DFT results

Q: What does HSE06 give for CaZnO2 (R-3m)?
A: The calculated band gap is 4.44 eV.